Calculated properties

crystal  symmetry  case  method  remark  result
Fe6Ga2N  P4/mmm  Cr-for-Fe substitution (12-fold site), on 1 of 24 sublattice sites  GGA-PBEsol  -  DOS near EF (about ±0.4 eV) 0.962 states/eV per atom; spin polarisation near the Fermi level -17.57 %; net spin magnetisation per cell 32.19 μ_B; maximum site-projected spin moment 2.343 μ_B
WMn2Si  Cmmm  -  HSE06  -  Voigt–Reuss–Hill shear modulus 186.4 GPa; VRH Young's modulus 462.9 GPa; elastic constant C11 521.0 GPa; elastic constant C12 197.3 GPa; elastic constant C13 168.5 GPa; elastic constant C33 577.7 GPa
ordered Sc7Hf0.5Ti0.5  Amm2  -  WC  -  DOS near EF (about ±0.4 eV) 1.662 states/eV per atom
BaSrCa2Sn2  Pmn21  -  vdW-DF3-opt1  doubtful: it includes the strain energy of another functional's geometry  ΔHf -0.75 eV atom⁻¹
Ti2NbSn  Fm-3m  Al-for-Sn substitution, on 1 of 8 sublattice sites  r2SCAN+D3(BJ)  -  DOS near EF (about ±0.4 eV) 0.735 states/eV per atom
HfSeTe  P21/m  sheet, 2 layers  HSE06+D3(BJ)  -  calculated VBM–CBM gap 0.41 eV
ordered Hg0.75Zn0.25Te (11-20) surface  R3m  11.3 Å thick film  GGA-PBEsol  -  CBM depth below vacuum 4.31 eV
TiFe2Al5  I4/mmm  -  EAM (force field)  -  Voigt–Reuss–Hill shear modulus 34.13 GPa; VRH Young's modulus 90.27 GPa; elastic constant C11 130.5 GPa; elastic constant C12 76.15 GPa; elastic constant C13 68.54 GPa; elastic constant C33 92.51 GPa
HfNi11P  C2/m  neutral Ni monovacancy (next to 2 Hf, 9 Ni and 1 P), 26-atom supercell, elemental reference states  HSE06  doubtful: it includes the strain energy of another functional's geometry  defect formation energy 0.84 eV
melilite-type Sr2CdGe2OS6  -  -  SevenNet-0 (machine-learned potential)  -  Voigt–Reuss–Hill shear modulus 14.39 GPa; VRH Young's modulus 38.27 GPa; elastic constant C11 59.28 GPa; elastic constant C12 29.83 GPa; elastic constant C13 23.75 GPa; elastic constant C33 63.23 GPa
Ti2TaIr  -  (110)-cut slab, slab thickness of about 9 Å  GGA-PBEsol  -  a-axis lattice constant 4.361 Å; b 6.565 Å; average nearest-neighbor distance 2.623 Å; height difference Δz between the highest and lowest atoms 6.678 Å
SrCuCo2F8 (010) surface  Cmmm  10.8 Å thick film  HSE06  -  ionisation energy 6.90 eV